Calculated properties

When the band of the antisymmetric Hf-O stretch of O bonded to three Hf and Mo (one mode per cell) at the reacting site after the step MoCl5 → MoCl4* + Cl* on (-111)-oriented monoclinic HfO2 with a bare surface (cell area 1.3 nm²) is calculated with r2SCAN+rVV10 (remark: such values missed their lab check in r2SCAN+rVV10; the product may have lower forms; less sure, as it couples to atoms that were held), the harmonic wavenumber is 589 cm-1.

We ran r2SCAN on a Ga atom (bonded to 4 O; 3.96 Å from the defect) at an O vacancy with two H 3.4 and 5.8 Å away (charge +2; as one H on metal and a hydroxyl; the missing O was bonded to 2 Ga and 1 Zn; the metals nearest to the vacant site are Ga at 1.7 Å, Ga at 2.0 Å, Zn at 2.2 Å, Ga at 3.3 Å and Zn at 3.4 Å) in amorphous Ga-Zn mixed oxide with a molar Ga-to-Zn ratio of 2:1 (remark: not checked against measurements; a learned potential made the glass; includes a lasting rearrangement of the glass; without the cell's charged background, about 0.2 eV higher per unit of positive charge; with the core hole its sign may differ) and found that its initial-state Ga 1s binding-energy shift (relative to its element's mean in the defect-free film) is 0.04 eV and its initial-state Ga 1s binding-energy shift (relative to the same atom without the defect) is 0.30 eV.

When the reaction MoOCl4* → MoOCl3* + Cl* on Si-terminated tetragonal MoSi2(112) precovered with 5.6 I per nm² (1.24 nm² cell) is calculated with r2SCAN+rVV10//rev-vdW-DF2 (remark: the same calculation in rev-vdW-DF2 missed its lab check on clean surfaces' barriers; the surface itself rearranges; the layer rearranges into a higher form than its reference, and a lower one may exist; the search may have missed a lower arrangement of the layer), the activation barrier from the adsorbed reactant is 0.15 eV.

We ran PBEsol+SOC + Landauer transport on Ti at the Σ3 (111) symmetric tilt boundary about [1-10] in bcc W (substitutional at W site, 1.44 solute atoms/nm²) (remark: the same calculation in r2SCAN missed its lab check on pure metals' clean boundaries; the solute hardly binds there; the solute's site lies off the boundary plane; the functionals differ widely on the added resistance; may not be converged) and found that its specific resistance added to the clean boundary's is 0.020 fΩ m², its specific resistance is 1.47 fΩ m², its mean electron reflection probability is 53.7 % and its Landauer conductance per area is 0.3660 ×10¹⁵ S/m².

When the band of the C-C stretch of CH2 bonded to C and Si (mixed with the C-C stretch of CH3 bonded to C; rock of CH3 bonded to C; the lower in wavenumber of 2 such; one mode per cell) at the reacting site after the step Si-H* + Si(nPr)Cl3 → Si-Si(nPr)Cl2* + HCl on Si(100)-(2×1), with one H on each dimer atom (1.2 nm² cell) is calculated with rev-vdW-DF2 (remark: the product may have lower forms), the mean length of the stretching bonds is 1.536 Å.

When cleavage through a sheet of Fe on Ru sites in the (0001) plane of Ru (P63/mmc) (3.95 Fe per nm² or 1 per 4 primitive cells of the plane, neutral cell, cut between atomic planes 2.13 Å apart) is calculated with RPBE on rescaled r2SCAN geometries (remark: not checked against measurements), the change in the rigid work of separation per Fe atom (from the pure crystal's) is -0.36 eV, the peak traction (in rigid separation, estimated at r2SCAN's peak opening) is 33.2 GPa and the relative change in the peak traction (from the pure crystal's, estimated at r2SCAN's peak opening) is -4.9 %.

We ran DD-PBE0 on HSE06 geometries on the O-Sc pair (O(i)–Sc(Si)) in 4H-SiC (#186) (4H polytype, charge 0, spin 1/2, on the quasi-cubic site of Si, about Cs symmetry, nucleus: O with 1 C at 1.36 Å, 1 Si at 1.66 Å and 1 Sc at 2.03 Å, part of the defect, 1.36 Å from the atom with the most spin) and found that its isotropic ¹⁷O hyperfine coupling a is -10.0 MHz, its axial ¹⁷O hyperfine coupling b (A∥ = a + 2b) is -13.0 MHz, its quadrupole coupling eQVzz/h of ¹⁷O is 8.72 MHz and its net spin on the atom (in its Voronoi cell) is 0.078 electrons.

When the gas-phase dissociative ionization e⁻ + Hdmamp → CH3C(CH2)(CH3)OH⁺ (rearranged) + NMe2 + 2 e⁻ (parent molecule: 1-dimethylamino-2-methyl-2-propanol) is calculated with CCSD(T)//ωB97X-D3(BJ), the thermochemical threshold energy at 0 K is 9.35 eV.

We ran r2SCAN+rVV10 on a CuInP2S6-type monolayer of CuInP2Se6 (at +1% biaxial strain, in a form with the mobile ion in the middle plane, moved towards the other metal, on the polar form's lattice) (remark: not checked against measurements) and found that its energy relative to the polar form is 106.47 meV per 10-atom cell.

When NH2 on NH-precovered Mo(321) (12.6 NH/nm²) (surface cell area 1.11 nm²) is calculated with rev-vdW-DF2, the net Bader charge on the adsorbate is -0.49 e, the work function change on adsorption is -0.18 eV and the highest harmonic wavenumber of the adsorbate is 3439 cm-1.

We ran r2SCAN on an isolated [100] nanowire with a diameter of 0.81 nm, made of Al3Hf (#139) (D022, Al9Hf3 per repeat unit (12 atoms), T = 300 K, conduction along the nanowire axis) (remark: not checked against measurements; magnetic here, unlike the bulk, perhaps spuriously; functionals differ widely on its moments; another spin state competes) and found that its ballistic conductance (Fermi level shifted by -0.2 eV) is 3.82 G₀, its ballistic conductance (Fermi level shifted by -0.1 eV) is 4.34 G₀, its ballistic conductance (Fermi level shifted by +0.1 eV) is 3.30 G₀ and its ballistic conductance (Fermi level shifted by +0.2 eV) is 3.18 G₀.

When Br(i) migration in TiAl3 (#139) (Br on the Al site with that atom kicked out in the ground state, along the fastest diffusion direction, in the (001) plane) is calculated with r2SCAN + harmonic transition-state theory (remark: not checked against measurements; one saddle of the network is mostly a move of host atoms, with an assumed prefactor; most of the impurity would be trapped at vacancies, so a measured diffusivity would be lower), the log10 of the diffusivity in m²/s (100 °C) is -22.9, the log10 of the diffusivity in m²/s (400 °C) is -16.1, the log10 of the diffusivity in m²/s (800 °C) is -12.9, the activation energy of diffusion (Arrhenius slope at 400 °C) is 1.14 eV and the log10 of the diffusion prefactor D0 in m²/s (400 °C) is -7.6.

We ran binary-encounter-Bethe (BEB) theory on G0W0 levels//ωB97X-D3(BJ) on gaseous TaCl4(NH2) (name: amidotetrachlorotantalum) (remark: not checked against measurements) and found that its total electron-impact ionization cross section at 12 eV is 0.265 Å², its total electron-impact ionization cross section at 15 eV is 2.86 Å², its total electron-impact ionization cross section at 20 eV is 8.04 Å², its total electron-impact ionization cross section at 30 eV is 14.7 Å², its total electron-impact ionization cross section at 50 eV is 19.8 Å² and its total electron-impact ionization cross section at 70 eV is 20.7 Å².

We ran PBEsol on rock salt ZnO with Se on 2.08% of the anion sites (stress-free, Zn48O47Se cell) (remark: not checked against measurements) and found that its lattice constant a is 4.291 Å.

We ran r2SCAN on an O atom (bonded to 4 Zn; 3.14 Å from the defect) at an O vacancy (charge 0; the missing O was bonded to 1 In and 2 Zn; nearest metals Zn at 1.6 Å, Zn at 1.6 Å, In at 1.9 Å, Zn at 3.3 Å and Zn at 3.4 Å) in amorphous In-Zn mixed oxide with a molar In-to-Zn ratio of 1:2 (remark: not checked against measurements; a learned potential made the glass; with the core hole its sign may differ) and found that its initial-state O 1s binding-energy shift (relative to its element's mean in the defect-free film) is 0.05 eV and its initial-state O 1s binding-energy shift (relative to the same atom without the defect) is 0.03 eV.

We ran r2SCAN on an H interstitial near the Al2O3/Al0.25Ga0.75N(0001) interface (depth 2.1 Å in amorphous Al2O3 from interface 2 (N-polar (000-1) Al0.25Ga0.75N/a-Al2O3), q = +1: bonded to 1 O, q = -1: bonded to 2 Al) (remark: one site in one model; a metastable level in HSE06; its depth differs with its charge; the same calculation in HSE06 missed its lab check) and found that its transition level above valence band of Al0.25Ga0.75N (0/-1) is 0.76 eV.